DFT results

r²SCAN run on La2NiPtN [No. 11] finished: Fermi-level density of states g(EF) in the presence of SOC = 0.55 per eV per atom, cohesive energy with SOC = 5.47 eV per atom
r²SCAN run on Ta3Al2Si4 [No. 5] finished: Fermi-level density of states g(EF) in the presence of SOC = 0.16 per eV per atom, cohesive energy with SOC = 5.78 eV per atom
r²SCAN run on Hf5MnFe4 [P4/mmm] finished: Fermi-level density of states g(EF) in the presence of SOC = 0.54 per eV per atom, cohesive energy with SOC = 5.29 eV per atom
r2SCAN+rVV10 run on HgVSeS [No. 160] finished: Fermi-level density of states g(EF) in the presence of SOC = 0.35 per eV per atom
r²SCAN run on CaPd7Sb2 [No. 139] finished: Fermi-level density of states g(EF) in the presence of SOC = 0.34 per eV per atom
r²SCAN run on Cs2Cu2PuO6 [No. 166] finished: Fermi-level density of states g(EF) in the presence of SOC = 0.24 per eV per atom
r²SCAN run on Y5In2Bi [I4/mcm] finished: Fermi-level density of states g(EF) in the presence of SOC = 0.69 per eV per atom
r²SCAN run on half-Heusler LuPdBi [F-43m] finished: Fermi-level density of states g(EF) in the presence of SOC = 0.04 per eV per atom